Calculated properties

Compound & Space group & System & Functional & Remark & Computed band gap [eV] & experiment \\
\hline
RhCoPd2As2 (rhodium cobalt palladium arsenide) & P-4m2 & - & hybrid DFT (HSE06) & - & 0.00 & - \\
PtNi3Ge2Si2 & Amm2 & - & DFT (r2SCAN) & - & 0.00 & - \\
Pb2HfZrO6 (lead hafnium zirconium oxide) & P1 & - & hybrid DFT (HSE06) & doubtful: the cells may differ in a second way, such as a distortion that only some of them made, so their differences needn't come from the stated change & 3.68 & - \\
LaYPtRh & Amm2 & - & HSEsol & - & 0.00 & - \\
Au-Ga-Sn compound AuGaSn & F-43m & - & vdW-DF3-opt1 & - & 0.00 & - \\
Sr2Ru4Ge2AsP & Amm2 & - & hybrid DFT (HSE06) & - & 0.00 & - \\
cristobalite-type aluminium orthophosphate & I-4 & +1.5% uniaxial strain along [100] & N12-SX & - & 7.64 & unstrained AlPO4 (phase not stated): optical gap = 8.1 eV \\
AgInGeSe4 & I-4 & +1% uniaxial strain along [001] & r2SCAN+D3(BJ) & - & 1.38 & unstrained AgInGeSe4 (tetragonal): band gap = 1.58 eV \\
GaScIn2N4 & Cmmm & - & DFT (r2SCAN) & - & 1.32 & - \\
magnesium indium selenide & I-42m & - & HISS & - & 2.44 & - \\
TaTi4CN4 & P3m1 & - & mBEEF & - & 0.00 & - \\
HfSeTe & F-43m & - & DFT (LDA) & - & 0.00 & - \\
NbRuP (niobium ruthenium phosphide) & F-43m & - & DFT (LDA) & doubtful: the gap is so narrow that the bands may be crossed or inverted & 0.12 & - \\
Ti-Ag-Au compound Ti2AgAu5 & Cmmm & - & DFT (PBEsol) & - & 0.00 & - \\
K4H3F & I4/mmm & - & DD-r2SCANH+SOC & - & 6.84 & - \\
dititanium monoxide & Pnnm & - & HSE12s & - & 0.00 & - \\
Zn-Ni-Cu compound ZnNi2Cu3 & P6/mmm & - & DFT (r2SCAN) & - & 0.00 & - \\
PdTeSe & P21/c & +1.6% uniaxial strain along [010], other dimensions held & hybrid DFT (HSE06) & - & 0.00 & - \\
TiNbCN & Pmma & - & hybrid DFT (HSE06) & - & 0.00 & - \\
Al2PSb & P3m1 & - & revPBE0 & - & 1.66 & - \\
cubic columbium carbide & - & +5.4% shear strain between [110] and [001] & sX-LDA & - & 0.00 & unstrained NbC (NaCl type, Fm-3m): band gap = 0 eV (a metal, no gap) \\
Ir-Ag-Cu-Ga compound IrAgCuGa & F-43m & - & HSEsol+SOC & - & 0.00 & - \\
Pd-Au-Sn compound Pd3AuSn2 & P-3m1 & - & HISS & - & 0.00 & - \\
Sr-Zr-Au compound SrZrAu2 & P4/mmm & on the lattice of SrZrPt2 & r2SCAN+SOC & - & 0.00 & - \\